First-principles data

Al3 Ge2 Os2 W1 (space group P4/mmm) / DFT-r2SCAN / formation enthalpy: -0.30 eV per atom
Hf3 N4 Zr1 (space group Pm-3m), (100)-oriented surface / DFT-r2SCAN / surface formation energy: 1.65 J m-2
B1 O3 Sc1 (space group P21/c) / DFT-HSE06 / calculated minimum direct band gap: 6.36 eV
Cd3 O4 Sr1 (space group Pm-3m) / DFT-HSE06 / magnetic moment per atom: 0.00 μB/atom
Cr4 Ge1 O18 Ti5 (space group P1) / r2SCAN+U / lowest zone-center optical phonon frequency: 142 cm-1
Cl2 Mn1 (space group Fd-3m), temperature: 300 / Boltzmann equation in the hybrid HSE06 (remark: without scattering by spins) / average κ_L at 300 K (HSE06, BTE): 2.19 W m-1 K-1 / lowest directional lattice thermal conductivity at 300 K from the Boltzmann transport equation with HSE06: 2.19 W m-1 K-1 / lattice thermal conductivity anisotropy ratio κ_max/κ_min at 300 K (BTE, HSE06): 1.00
S2 Si1 Zn2 (space group R3m) / DFT-r2SCAN / cell volume per atom: 19.8 Å³ per atom
Ga1 Ge1 Te1 (space group R-3m), carriers: both / DFT-HSE06 / HSE06 conduction-band effective mass in the light-mass direction: 0.21 m₀ / maximum eigenvalue of the electron effective mass tensor at the HSE06 level: 0.24 m₀ / assured m*_DOS,e (HSE06): 0.13 m₀ / n-type Fermi surface complexity factor N_v*K* from HSE06: 6.6 / assured electron complexity factor (HSE06): 1.2 / minimum same-k energy spacing from the lowest conduction band to the next near the conduction band minimum in HSE06: 0.56 eV
Cu2In9N8 (space group I-4m2), (100) surface / DFT-r2SCAN / surface formation energy: 1.40 J m-2
CsTaW2N6 (space group I41/amd), (101) surface / DFT-r2SCAN / surface formation energy: 1.45 J m-2
Ag2 In2 Se1 Te3 (space group C2) / r2SCAN+rVV10 / calculated energy band gap: 0.49 eV
Ba4Bi2O (space group I4mm) / perturbation theory (r2SCAN) / electronic contribution to the dielectric constant as entered in AMSET: 8.8
Pt2 S1 Se1 (space group P-4m2) / DFT-r2SCAN / cell volume per atom: 20.2 Å³ per atom
alpha-Na2MoO4 / DFT-r2SCAN / formation enthalpy: -2.24 eV per atom [measured: formation enthalpy = -364 kcal/mol, or -2.25 eV/atom (298 K)]
Al5 Ga6 Mg1 Nb3 O24 (space group Cm) / DFT-HSE06 / calculated energy band gap: 2.01 eV
Dy4HfMo3O14 (space group R-3) / r2SCAN+U (remark: 4f moments left out; the magnetic order is undecided) / largest local moment: 1.13 μB / saturation magnetisation μ_0M_s: 0.25 T / lowest energy among non-FM spin configurations, referenced to FM: 0.0 meV per magnetic atom